DFT results

r2SCAN gives FeNi4Ir2 [C2/m] a shear modulus of 105 GPa, a Young's modulus of 275 GPa, a Poisson ratio of 0.31, a density of 13.4 g/cm³, a hydrostatic bulk modulus of 236 GPa and a universal anisotropy index of 0.81. r2SCAN gives Pb2Hg4O(NO3)6 [Fd-3m] a bulk over shear modulus of 4.65, a longitudinal sound speed of 3.03 km/s, a transverse sound speed of 1.24 km/s, a mean sound speed of 1.40 km/s, a Debye temperature of 169 K and a minimum lattice thermal conductivity of 0.50 W/(m K). r2SCAN+rVV10 predicts that GdCBr [C2/m] has a log moment slope with log volume of 0.02 and a hydrostatic bulk modulus of 30.2 GPa. r2SCAN predicts that TaRu [Pmma] has an absorption of a small sphere in water (400 to 700 nm) of 8.1 μm²/μm³ and an absorption of a small sphere in water (700 to 1350 nm) of 3.5 μm²/μm³. r2SCAN predicts that YScNi2 [Amm2] has an interband ε2 (0.5 eV) of 54, an interband ε2 (0.75 eV) of 36, an interband ε2 (1 eV) of 32, an interband ε2 (1.25 eV) of 32, an interband ε2 (1.5 eV) of 27 and an interband ε2 (2 eV) of 19. r2SCAN+U predicts that V3O4F2 [C2/m] has an electron density of states mass of 4.4 m_e, an effective density of conduction states at 300 K of 2.3e+20 per cm³, a distance to the next conduction band of its spin of 0.05 eV, a distance to the conduction bottom of the other spin of 0.43 eV, a hole mass of 2.4 m_e and a hole density of states mass of 3.4 m_e. r2SCAN predicts that AcUPO2 [Cmcm] has a sizes of spin moments (with spin-orbit coupling, U) of 1.21 μB. r2SCAN+rVV10 predicts that Nb2PtSe4S2 [C2/m] has a permittivity at 633 nm (ε1) of 13 and a permittivity at 633 nm (ε2) of 6.9. r2SCAN predicts that Ti2Rh3In2 [R-3m] has a wavelength (dip in reflectance) of 610 nm and a reflectance (dip in reflectance) of 47 %. r2SCAN predicts that La3Sc [I4/mmm] has an absorption of a small sphere in water (400 to 700 nm) of 14 μm²/μm³ and an absorption of a small sphere in water (700 to 1350 nm) of 3.4 μm²/μm³. r2SCAN shifted to the HSE06 gap+SOC predicts that La3BiO4Se3 [Amm2] has a computed onset above band gap of 0.19 eV, an onset of direct absorption at 10 per μm of 2.44 eV, a direct absorption at 589 nm of 0.00 per μm and an efficiency of an ideal solar cell 0.5 μm thick by direct absorption of 16.0 %. r2SCAN+rVV10 gives Sc5AsTe5 [C2/m] an elastic constant (C46) of 0.2 GPa. r2SCAN predicts that Zr2MoB6 [P6/mmm] has a resistivity times mean free path along worst axis of 10.4 ×10⁻¹⁶ Ω m² and a spin polarisation of current of -16 %. r2SCAN+SOC gives YAgOTe [P4/nmm] a valence spin splitting of 0.00 meV, a valence spin splitting coefficient α of 0.00 eV Å, a conduction spin splitting of 0.00 meV and a conduction spin splitting coefficient α of 0.00 eV Å. r2SCAN+rVV10 gives BaYAuTe3 [P2_1/m] a field gradient Vzz (Ba) of 3.20 ×10²¹ V/m², a field gradient's asymmetry (Ba) of 0.66, a quadrupole coupling size (Ba) of 18.3 MHz, a highest NQR line (Ba) of 9.77 MHz, a field gradient Vzz (Y) of -2.15 ×10²¹ V/m² and a field gradient's asymmetry (Y) of 0.51. r2SCAN+rVV10 predicts that Sn3AsTe2 [I4/mmm] has a mean Bader charge (Sn) of 0.68 e, a mean Bader charge (As) of -0.80 e and a mean Bader charge (Te) of -0.62 e.